Calculated properties

| Crystal | Space group | System | Functional | Result |
|---|---|---|---|---|
| trigonal AlTaHfC | P-3m1 | +2.4% uniaxial strain along [0001] | PBE | calculated energy gap 0.0 eV |
| MgCdZn2O4 | Pm | - | PBE | calculated E$_g$ (direct) 0.811 eV |